compound & space group & theory & remark & result \\
\hline
RhZn & Pm-3m & rev-vdW-DF2 & not checked against measurements & heat of formation at 298 K from harmonic phonons -0.369 eV atom⁻¹ \\
Ru2Si & Pnma & optB88-vdW//rev-vdW-DF2 & - & heat of formation at 298 K from harmonic phonons -0.303 eV atom⁻¹ \\
BiI3-type vanadium tribromide & - & r2SCAN+rVV10//rev-vdW-DF2 & not checked against measurements; open d shells are described poorly without a U & harmonic-phonon reaction enthalpy for formation from solid V and Br2 gas (298 K, 1 bar) -1.388 eV atom⁻¹ \\
Pd2Si & P-62m & r2SCAN+rVV10//rev-vdW-DF2 & counts from a falsely ferromagnetic state of an element & heat of formation at 298 K from harmonic phonons -0.694 eV atom⁻¹ \\
triplatinum tetroxide & No. 223 & rev-vdW-DF2 & not checked against measurements; open d shells are described poorly without a U & harmonic-phonon reaction enthalpy for formation from solid Pt and O2 gas (298 K, 1 bar) -0.526 eV atom⁻¹ \\
Sc3P2 & No. 62 & optB88-vdW//rev-vdW-DF2 & not checked against measurements & enthalpy of formation at 298 K from solid Sc and black phosphorus (harmonic approximation) -1.365 eV atom⁻¹ \\
nickel monophosphide & No. 61 & optB88-vdW//rev-vdW-DF2 & not checked against measurements & enthalpy of formation at 298 K from solid Ni and black phosphorus (harmonic approximation) -0.417 eV atom⁻¹ \\
Pd3P & No. 62 & r2SCAN+rVV10//rev-vdW-DF2 & not checked against measurements; counts from a falsely ferromagnetic state of an element & enthalpy of formation at 298 K from solid Pd and black phosphorus (harmonic approximation) -0.512 eV atom⁻¹ \\
Pd2B & Pnnm & optB88-vdW//rev-vdW-DF2 & not checked against measurements; counts from a falsely ferromagnetic state of an element & heat of formation at 298 K from harmonic phonons -0.250 eV atom⁻¹ \\
tetragonal Ni12P5 & - & optB88-vdW//rev-vdW-DF2 & not checked against measurements; has imaginary modes & enthalpy of formation at 298 K from solid Ni and black phosphorus (harmonic approximation) -0.427 eV atom⁻¹ \\
Cr23C6-type Co23B6 & - & r2SCAN+rVV10//rev-vdW-DF2 & not checked against measurements; a lower electronic state may exist & heat of formation at 298 K from harmonic phonons -0.117 eV atom⁻¹ \\
theta-copper dialuminide & - & rev-vdW-DF2 & - & heat of formation at 298 K from harmonic phonons -0.166 eV atom⁻¹ \\
Pd9Si2 & Pnma & rev-vdW-DF2 & counts from a falsely ferromagnetic state of an element & heat of formation at 298 K from harmonic phonons -0.436 eV atom⁻¹ \\
V8N & P42/mnm & optB88-vdW//rev-vdW-DF2 & not checked against measurements & harmonic-phonon reaction enthalpy for formation from solid V and N2 gas (298 K, 1 bar) -0.362 eV atom⁻¹ \\
orthorhombic PtSi & Pnma & rev-vdW-DF2 & - & heat of formation at 298 K from harmonic phonons -0.637 eV atom⁻¹ \\
palladous bromide & No. 15 & r2SCAN+rVV10//rev-vdW-DF2 & not checked against measurements; counts from a falsely ferromagnetic state of an element; has imaginary modes & harmonic-phonon reaction enthalpy for formation from solid Pd and Br2 gas (298 K, 1 bar) -0.574 eV atom⁻¹ \\
Ta3B2 & P4/mbm & r2SCAN+rVV10//rev-vdW-DF2 & not checked against measurements & heat of formation at 298 K from harmonic phonons -0.765 eV atom⁻¹ \\
molybdenum(IV) iodide & No. 36 & r2SCAN+rVV10//rev-vdW-DF2 & not checked against measurements; open d shells are described poorly without a U & harmonic-phonon reaction enthalpy for formation from solid Mo and I2 gas (298 K, 1 bar) -0.549 eV atom⁻¹ \\
niobium(II) oxide & No. 221 & RPBE//rev-vdW-DF2 & not checked against measurements; has imaginary modes & harmonic-phonon reaction enthalpy for formation from solid Nb and O2 gas (298 K, 1 bar) -1.842 eV atom⁻¹ \\
tantalum(V) fluoride & No. 12 & RPBE//rev-vdW-DF2 & not checked against measurements; has imaginary modes & harmonic-phonon reaction enthalpy for formation from solid Ta and F2 gas (298 K, 1 bar) -3.119 eV atom⁻¹ \\
ScZn12 & No. 139 & RPBE//rev-vdW-DF2 & not checked against measurements & heat of formation at 298 K from harmonic phonons -0.123 eV atom⁻¹ \\
Mo4P3 & No. 62 & rev-vdW-DF2 & not checked against measurements & enthalpy of formation at 298 K from solid Mo and black phosphorus (harmonic approximation) -0.568 eV atom⁻¹ \\
trinickel boride & No. 62 & r2SCAN+rVV10//rev-vdW-DF2 & not checked against measurements & heat of formation at 298 K from harmonic phonons -0.250 eV atom⁻¹ \\
molybdenum oxide tribromide & No. 14 & r2SCAN+rVV10//rev-vdW-DF2 & not checked against measurements; open d shells are described poorly without a U & enthalpy of formation at 298 K, harmonic phonons, from solid Mo with O2 gas at 1 bar and Br2 gas at 1 bar -1.250 eV atom⁻¹ \\